Simulation summary

At the DFT-r2SCAN level, DyCu2Si2 in I4/mmm shows an unscreened plasma energy of the conduction electrons of 5.11 eV, a position of the lowest plasmon resonance of 16.90 eV, a quasi-static Q_LSPR (−ε_1/ε_2) at 633 nm of 0.02, a solar absorptance α_s (opaque) of 46 %, a visible light transmittance of a 10 nm film of 29 % and a hyperbolic bandwidth of 0.00 eV.